At the r²SCAN+rVV10 on rev-vdW-DF2 geometries level, an ordered monolayer of the carboxylic acid C13H23F3O2 (R-COOH → RCOO* + ½ H2, R = 12,12,12-trifluorododecyl) on pristine Cu(111) (remark: not checked against measurements; a small difference, which magnifies errors) shows a grafting energy per additional molecule between grafting densities of 3.04 and 3.64 nm⁻² (negative = favourable) of -1.9 eV and a grafting energy per additional molecule between grafting densities of 3.64 and 4.55 nm⁻² (negative = favourable) of -2.1 eV.
At the r2SCAN level, an O vacancy with added F near the interface of Al2O3 on GaN(0001) (a-Al2O3/GaN(0001) Ga-face, interface 1, 0.8 Å into the a-Al2O3) (remark: one site in one model; a lower structure may be missing; not checked against measurements) shows a binding energy (positive if bound) relative to interstitial F 5.2 Å into the amorphous Al2O3 (Fermi level at the VBM of GaN) of 2.18 eV and a binding energy (positive if bound) relative to interstitial F 5.2 Å into the amorphous Al2O3 (Fermi level at mid-gap of GaN) of 2.18 eV.
According to transition-state theory on r²SCAN-D4//PBE0-D3(BJ) with Lindemann falloff, the gas-phase reaction Hf(CH3O)(MeCp)2(CH3) → Hf(cyclo[C(CH2)CHCHCHCH])(MeCp)(CH3) + CH3OH (remark: the same calculation in ωB97M-V missed its lab check on main-group rates; the saddle lies below the separated products) has a log10 of the first-order rate constant in s⁻¹ at 300 °C under 100 Pa of N2 of -5.2.
At the r²SCAN+rVV10 level, the band of the rock of CH2 bonded to C and N (mixed with the rock of CH3 bonded to C; 3 modes per cell) at the reacting site after the step Hf(NEtMe)4 → Hf(NEtMe)3* + NEtMe* on bare β-Si3N4(0001) (1.5 nm² cell) (remark: not checked against measurements; the product may have lower forms) shows an infrared intensity I⊥ (per cell, field perpendicular to the surface plane) of 3.2 km/mol.
According to harmonic transition-state theory on rev-vdW-DF2, the reaction chain-C6* → 2 CCC* on Si-terminated TaSi2(10-12) (chain-C6: a chain of bare carbon atoms) (remark: this method missed its lab check on barriers; the surface itself rearranges; a much lower path may exist) has a log10(k1/s⁻¹), forward step, T = 200 °C of -3.1, a log10(k1/s⁻¹), forward step, T = 300 °C of 0.0, a log10(k1/s⁻¹), forward step, T = 400 °C of 2.2 and a common logarithm of the rate constant of the back reaction in s⁻¹ per site, at 300 °C and unit coverages of -3.3.
According to r²SCAN ΔSCF on r²SCAN+rVV10 geometries, a C atom (bonded to 3 H and C; C-C 1.52 Å; one of 2 alike) of gaseous N,N'-diisopropyl-N'',N''-dimethylguanidine (Hguan) (molecule in isolation) has a C 1s CEBE (vs. vacuum, calibrated to one measured line) of 289.89 eV, a C 1s binding energy shift relative to C bonded to 4 H in gas-phase CH4 of -0.95 eV, a C 1s BE shift, initial-state part (reference: C bonded to 4 H in gas-phase CH4) of -0.15 eV and a C 1s BE shift due to final-state effects, referenced to C with 4 bonded H neighbors in CH4 vapor of -0.80 eV.
According to ωB97M-V/SMD//B3LYP-D4, the aqueous cleavage of the Si-O bond of Si(OSi(OH)3)2(OH)-OSi(OH)3 (a cluster model of SiO2) by water (model with 3 extra explicit waters, reacting associatively in pure water) (remark: this method missed its lab check) has a reactant-complex free energy at 25 °C, referenced to the free reactants of 1.9 kJ mol⁻¹, a G(adduct intermediate) − G(separated reactants) at 25 °C of 72.5 kJ mol⁻¹, a G_rel of transition state 2 (H transfer and Si–O bond rupture, 25 °C, zero at the isolated reactants) of 79.8 kJ mol⁻¹ and a Gibbs free energy of the product complex relative to the separated reactants at 25 °C of 21.7 kJ mol⁻¹.
According to r2SCAN, Zr at the Cu(111)/3C-SiC(111) coincidence interface with Si-terminated SiC (1 solute per 0.72 nm², 13:9 surface unit cell match, twist angle 13.9°, SiC strain -1.4% and -1.4%) (remark: this method missed its lab check; an idealized interface, with no sites tried inside the SiC; the conductor would break within itself first) has a solute-induced change in the work of separation per solute atom in the Rice-Wang model, solute on the Cu side after fracture (negative = embrittling) of 0.70 eV and a ΔW_sep (solute on the Cu fracture surface) of 0.16 J m-2.
According to PBE0-D3(BJ), gaseous Sb(OtBu)3 has a dipole moment of the molecule, μ of 1.82 D, a highest occupied molecular orbital eigenvalue, ε_HOMO of -6.97 eV, a calculated HOMO/LUMO gap, ΔEH-L of 6.57 eV, a ZPE of 989.0 kJ mol⁻¹, a molar entropy under standard conditions of pressure, 298 K of 638 J/(mol K) and a harmonic wavenumber of the strongest infrared band of 973 1/cm.
At the PBEsol on r²SCAN+rVV10 geometries level, a free-standing α-Al2O3(01-12) slab (corundum, R-3c) with 8 cation layers (indexed on a 4.8 × 4.8 × 13.0 Å cell, 2×2 cell, bare, doped with 1 Y for Al per 97 Å² cell, dopants in the outermost cation layer) (remark: not checked against measurements) shows a solution energy (taking up bixbyite Y2O3 and giving off corundum) of 0.074 eV per Y and a change in the vacuum level difference across the slab relative to the undoped slab (surface closer to the dopants minus surface farther away) of -0.91 eV.
According to rev-vdW-DF2 with HSE06 band edges, Mg on Dy's site in Dy2O3 (space group Ia-3) (on the 8a site with 6 O neighbours at a mean 2.28 Å, with the pure elements as reservoirs) (remark: the guest's 4f shell is frozen; not checked against measurements) has a defect formation energy with EF halfway between the VBM and CBM of 3.35 eV and a defect charge state q (EF at midgap) of -1 e.
At the r²SCAN+rVV10 level, normal Hf-O bond near the interface of a-HfO2 on a-InGa3Zn2O8 (3.0 Å into the amorphous HfO2 from interface 1, total charge 0, reaction: Hf-O + H2O → Hf-OH + H-O) (remark: one path at one site in one model; a route with other bond changes is lower; may include a change elsewhere in the stack; the products have a lower arrangement; not checked against measurements) shows an energy of the transition state relative to the final state of 0.79 eV.
According to optB88-vdW//rev-vdW-DF2, the reaction MoCl5(gas) + 5/2 CH3OH(gas) ⟶ Mo(solid) + 5/2 HCHO(gas) + 5 HCl(gas) (remark: this method missed its lab check, putting depositions too far uphill) has a ΔE_elec of reaction of 3.81 eV, a Gibbs free energy of reaction at 200 °C and 1 bar partial pressure of each gas of 0.66 eV, a Gibbs free energy of reaction at 300 °C and 1 bar partial pressure of each gas of 0.14 eV and a Gibbs free energy of reaction at 400 °C and 1 bar partial pressure of each gas of -0.38 eV.
At the transition-state theory on r²SCAN on r²SCAN+rVV10 geometries level, one He atom in Al2SiO5 with an amorphous structure (remark: not checked against measurements; a learned potential made the glass; uncertain by an order of magnitude or more; a real film may be far more permeable) shows a decadic logarithm of the gas permeability coefficient in mol/(m s Pa), low-concentration limit, 25 °C, median of 5 model cells of -30.7, a decadic logarithm of the gas permeability coefficient in mol/(m s Pa), low-concentration limit, 200 °C, median of 5 model cells of -24.3, a decadic logarithm of the gas permeability coefficient in mol/(m s Pa), low-concentration limit, 400 °C, median of 5 model cells of -21.1 and a decadic logarithm of the gas permeability coefficient in mol/(m s Pa), low-concentration limit, 900 °C, median of 5 model cells of -17.8.
According to ωB97M-V/C-PCM//B3LYP-D4, the aqueous cleavage of the Si-N bond of Si(NHSiH3)2(OH)-NHSiH3 (a cluster model of silicon nitride) by NH2OH (by its O) (3 additional explicit H₂O, etchant at 1 mol L⁻¹, associative reaction path) (remark: this method missed its lab check) has a reactant-complex free energy at 25 °C, referenced to the free reactants of 17.1 kJ mol⁻¹, a Gibbs energy of activation Δ‡G for TS1 measured from the isolated reactants (formation of the Si-O bond, 25 °C) of 65.2 kJ mol⁻¹, a G_rel of the 1st intermediate (adduct, T = 25 °C, referenced to separated reactants) of 62.5 kJ mol⁻¹, a relative Gibbs energy of TS2 (hydrogen transfer, 25 °C, separated reactants as zero) of 73.7 kJ mol⁻¹, a Gibbs free energy of the second intermediate (adduct) relative to the separated reactants at 25 °C of 39.8 kJ mol⁻¹ and an Int3 adduct free energy vs. free reactants (25 °C) of 42.2 kJ mol⁻¹.
At the HSE06-D3(BJ)//r²SCAN+rVV10 level, the reaction Ru(cymene)(chd) → Ru(cymene)* + chd (Ru(cymene)(chd) = (1,3-cyclohexadiene)(p-cymene)ruthenium) on AlN(0001) with 3/4 ML NH2 and 1/4 ML NH3 on the top-layer Al atoms (1.00 nm² supercell) (remark: not checked against measurements; crowded by its periodic images; its electronic state is in doubt; the polar slab has an unscreened field) shows an overall energy change of reaction from isolated reactants to isolated products of 1.97 eV.
According to r²SCAN with HSE06 band edges, interstitial P in InAl7N8 (space group Cm) (an ordered alloy) (remark: a lower state may be missing; the guest may have taken a host atom's site) has a maximum stable charge state of 5 e.
At the binary-encounter-Bethe (BEB) theory on Hartree-Fock orbitals with an ωB97M-V threshold level, gaseous BH3(py) (name: trihydrido(pyridine)boron) (remark: not checked against measurements) shows a peak electron-impact TICS of 14.6 Å² and an electron impact energy at maximum σ_ion of 74 eV.
According to ωB97X-D3(BJ), the gas-phase silylation Ru(Me-amd)2(CO)2 + Si2H6 → Ru(Me-amd)(SiH3)(CO)2 + SiH3N(C(CH3)(NCH3))(CH3) (Me-amd: N,N'-dimethylacetamidinate) has a distance between the Ru and N atoms of the reacting bond in the first reactant of 2.09 angstrom, a Mayer bond order (MBO) of the reactive Ru–N bond in the first reactant of 1.02, a Hirshfeld atomic charge on ruthenium in reactant 1 of 0.42 e, a reactive silicon–silicon bond length in the second reactant of 2.33 angstrom, a Mayer bond order of the reacting Si–Si bond in the second reactant of 0.95 and a Hirshfeld charge of the reacting Si atom in the second reactant of 0.2 e.
According to r2SCAN, an O atom (bonded to 1 In and 2 Ga at 1.81 to 2.21 Å) in amorphous indium-gallium oxide (1:1 In:Ga) (no defects, quench #4) (remark: such values missed their lab check; a learned potential made the glass) has an electric quadrupole coupling constant C_Q of the O-17 nucleus of 4.91 MHz and an asymmetry ηQ of the quadrupole coupling tensor of 0.78.
At the B2GP-PLYP-D3(BJ)//ωB97X-D3(BJ) level, gaseous tBuBr (name: tert-butyl bromide) shows a vertical ionization potential of 9.89 eV.
At the RPBE//r²SCAN+rVV10 level, the reaction GaCl3(g) + H* → GaCl2* + HCl(g) (exchange with a surface group; the two bonds swap partners) at a surface Ge atom next to Si on H-covered Si(001)-2×1 (2.36 nm² cell) (remark: not checked against measurements) shows a transition-state energy relative to the adsorbed state of 1.13 eV, a transition-state energy relative to the separated reactants of 1.22 eV, a reverse activation barrier measured from the adsorbed final state of 0.78 eV and an overall kinetic barrier for reaction and desorption (largest cumulative climb between any state and a later one) of 1.22 eV.
According to HSE06, N substituting for the Si atom at a dangling-bond site (three Si back bonds) near the Al2O3/Si(001) interface (d = 0.9 Å into Si, interface 1: upper Si(001)/Al2O3) (remark: one site in one model; shallow levels aren't counted) has a charge state of lowest formation energy over the whole Si band gap of 0.00 e.
According to r²SCAN on HSE06 geometries, the vacancy-O pair (V_{N}–O_{N}) in Si2N2O (space group Cmc21, No. 36) (charge +1, spin 1/2, about C1 symmetry, nucleus: Si with 1 O at 1.61 Å and 2 N at 1.70 to 1.72 Å, with the most spin) (remark: this charge is never the stable one; the isotropic part lacks core polarization) has a Si-29 contact hyperfine constant of -380 MHz and an axial component b of the ²⁹Si hyperfine tensor (A∥ = a + 2b) of -32.7 MHz.